{"compound": "Hf2TiCu4Si4", "space_group": "C2/m", "method": "r²SCAN", "density of states N(E) averaged over approximately E_F ± 0.4 eV [states/eV per atom]": 0.411}
{"compound": "tetragonal Sn4Ni3PdSr2", "space_group": "P-4m2", "method": "PBEsol", "density of states N(E) averaged over approximately E_F ± 0.4 eV [states/eV per atom]": 0.605}